{"formula": "PrHg₂", "sg": "No. 191", "xc": "GGA-PBE", "remark": "not the ground state", "calculated band gap [eV]": 0.00}
{"formula": "As2Sb2S3Te3", "sg": "C2/m", "case": "(010) surface, 4.0 Å film", "xc": "GGA-PBE", "calculated band gap [eV]": 1.48}
{"formula": "TiRuTe(110) surface", "sg": "No. 216", "case": "6.4 Å slab", "xc": "WC", "remark": "doubtful: the gap is so narrow that the bands may be crossed or inverted", "calculated band gap [eV]": 0.10}
{"formula": "AlInO₃", "sg": "No. 161", "xc": "HSE06@PBE", "calculated band gap [eV]": 4.04}
{"formula": "wurtzite HgTe(101̄0) surface", "sg": "No. 186", "case": "8.0 Å slab", "xc": "HSE06 hybrid DFT", "calculated band gap [eV]": 1.31, "observed": "bulk HgTe (zincblende, F-43m): band gap 0.0 eV (298 K, zero-gap, direct)"}
{"formula": "Mo₆RhNi", "sg": "No. 200", "xc": "GGA-PBE", "calculated band gap [eV]": 0.00}
{"formula": "GaAl₅As₆", "sg": "No. 8", "xc": "HSE06@PBE", "calculated band gap [eV]": 1.77}
{"formula": "Sn₃GeN₂Br₂", "case": "2D sheet", "xc": "HSEsol", "calculated band gap [eV]": 1.20}